According to r2SCAN, ordered In₀.₂Ga₀.₆Al₀.₂P in R3m has a lowest optical-branch frequency at the BZ center (negative for an imaginary mode) of 49.83 cm^-1, a ⟨ε_∞⟩ of 8.991 and an isotropically averaged refractive index n(λ → ∞) of 2.998.
At the PBEsol level, ZrO₂ in P4₂/nmc (+2% axial strain in the [100] direction) shows a lowest optical-branch frequency at the BZ center (negative for an imaginary mode) of 52.99 cm^-1, a ⟨ε_∞⟩ of 5.599 and an isotropically averaged refractive index n(λ → ∞) of 2.366. In experiments on ZrO2 (tetragonal, P42/nmc), the refractive index is 2.05 (film, visible region, approximate). In experiments on unstrained ZrO2 (tetragonal, P42/nmc), the electronic permittivity is 4.9 (orientation average).
According to PBE, nickeline (NiAs) in P63/mmc has a lowest optical-branch frequency at the BZ center (negative for an imaginary mode) of 122.6 cm^-1.
According to MACE-MPA-0 (machine-learned potential), Sr₂PbSnO₆ in P4/mmm has a lowest optical-branch frequency at the BZ center (negative for an imaginary mode) of -79.37 cm^-1.
At the PET-OMat-S (machine-learned potential) level, SnAl₇ in P4/mmm shows a lowest optical-branch frequency at the BZ center (negative for an imaginary mode) of 76.25 cm^-1.
At the revPBE+D3(BJ) level, CuPt-ordered In₀.₅Ga₀.₅P shows a lowest optical-branch frequency at the BZ center (negative for an imaginary mode) of 58.41 cm^-1.
At the PBE level, La2O2Te in I4/mmm (+2% biaxial strain in the (001) plane) shows a lowest optical-branch frequency at the BZ center (negative for an imaginary mode) of 58.31 cm^-1 and a ⟨ε_∞⟩ of 7.011.
According to PBEsol, YMnAl in P4/nmm (lattice parameters set to YMnSi values) has a lowest optical-branch frequency at the BZ center (negative for an imaginary mode) of 111.2 cm^-1.
At the PBEsol level, ordered Sc₀.₂₅Al₀.₇₅N in P3m1 shows a lowest optical-branch frequency at the BZ center (negative for an imaginary mode) of 119.6 cm^-1, a ⟨ε_∞⟩ of 5.326, an isotropically averaged refractive index n(λ → ∞) of 2.308 and an optical birefringence (extraordinary minus ordinary) of -0.004.
According to PET-MAD-S 1.6 (machine-learned potential), Li₂SrTa₂S₇ in I4/mmm has a lowest optical-branch frequency at the BZ center (negative for an imaginary mode) of -112.7 cm^-1.
According to PBEsol, SiHfO₄ in P4/nbm has a lowest optical-branch frequency at the BZ center (negative for an imaginary mode) of 127.8 cm^-1, a ⟨ε_∞⟩ of 4.457, an isotropically averaged refractive index n(λ → ∞) of 2.111 and an optical birefringence (extraordinary minus ordinary) of -0.061. In the lab, SiHfO4 (phase not stated) shows an electronic permittivity of 3.8.
At the PBE+D3 level, ordered BiOBr₀.₅I₀.₅ in P4mm shows a lowest optical-branch frequency at the BZ center (negative for an imaginary mode) of 53.66 cm^-1.